crystal, system, method, remark, E_pen through the adlayer (relative to the gas phase) [eV]
H₂ on NH-precovered Rh(111) (7.9 NH/nm²), surface cell area 1.01 nm², optB88-vdW//rev-vdW-DF2, "a rough estimate, and no saddle", 0.30
Ir(MeCp)(chd) adsorbed on Ir(211) precovered with 7.7 NH per nm², "1.82 nm² cell, chd: 1,3-cyclohexadiene", r2SCAN+rVV10//rev-vdW-DF2, "a rough estimate, and no saddle; the path's top lies elsewhere", 0.36